Calculated properties

formula	system	functional	remark	A$_{iso}$(⁶⁹Ga) [MHz]	anisotropic part (A∥ − a$_{iso}$)/2 of the ⁶⁹Ga hyperfine interaction [MHz]
hexagonal GaN	Mn substitutional on Ga next to the Be interstitial, charge +2, spin 2, about Cs symmetry, nucleus: Ga with 4 N at 1.94 to 1.95 Å, 3.18 Å from the atom with the most spin, mean of 2 alike	PBEsol on HSE06 geometries	the isotropic part lacks core polarization	18.5	1.25
beta-Ga$_2$O$_3$	Li substitutional on Ga next to a N substitutional on O, charge +2, spin 1/2, on the Ga site with 4 O at a mean 1.84 Å and the O site with 3 Ga at a mean 1.87 Å, about C1 symmetry, nucleus: Ga with 4 O at 1.83 to 1.88 Å, 5.49 Å from the atom with the most spin	r2SCAN on HSE06 geometries	the isotropic part lacks core polarization; in a test radical the isotropic part was over 25% off the all-electron value	8.51	0.58